Simulation summary

Task: estimate the DFT (r2SCAN) result for a Zn atom (bonded to 4 O; 3.00 Å from the defect) at an O vacancy holding one H (charge +1; as H on metal; the missing O was bonded to 3 In and 1 Zn; nearest metals Zn at 2.1 Å, In at 2.1 Å, In at 2.6 Å, In at 2.8 Å and Ga at 3.0 Å) in amorphous InGaZnO4 (remark: not checked against measurements; a learned potential made the glass; the structure isn't a minimum in HSE06; without the cell's charged background, about 0.2 eV higher per unit of positive charge; with the core hole its sign may differ).
Answer: initial-state Zn 1s binding-energy shift (relative to its element's mean in the defect-free film) 0.42 eV and initial-state Zn 1s binding-energy shift (relative to the same atom without the defect) 0.03 eV

Q: What does DFT (r2SCAN) give for a Zn atom (bonded to 4 O; 2.95 Å from the defect) at an O vacancy holding one H (charge -1; as H on metal; the missing O was bonded to 4 Zn; nearest metals Zn at 1.3 Å, Zn at 1.7 Å, Zn at 1.7 Å, Zn at 2.8 Å and In at 3.3 Å) in amorphous In-Zn oxide (In:Zn = 1:3) (remark: not checked against measurements; a learned potential made the glass; it may ionize in a larger cell; metals trap two of the electrons, and in HSE06 such forms are almost never as stable as charge +1; includes a lasting rearrangement of the glass; without the cell's charged background, about 0.2 eV higher per unit of positive charge; with the core hole its sign may differ)?
A: The initial-state Zn 1s binding-energy shift (relative to its element's mean in the defect-free film) is -0.37 eV and the initial-state Zn 1s binding-energy shift (relative to the same atom without the defect) is -0.07 eV.